First-principles data

DFT (PBEsol) predicts that MgAl intermetallic (R-3m, rhombohedral) has a density of states within about 0.2 eV of the Fermi level of 0.418 states/eV per atom and a mean Fermi velocity of 11.58 10⁵ m/s.
DFT (PBEsol) predicts that molybdenum chromium carbide (MoCrC2) (P-3m1, trigonal) has a density of states within about 0.2 eV of the Fermi level of 0.449 states/eV per atom, a mean Fermi velocity of 3.030 10⁵ m/s, a Drude plasma energy (mean over directions) of 4.198 eV, a Drude plasma energy (in the basal plane) of 4.164 eV, a Drude plasma energy (along c) of 4.264 eV and a resistivity times mean free path, ρλ (mean over directions) of 10.58 10⁻¹⁶ Ω m².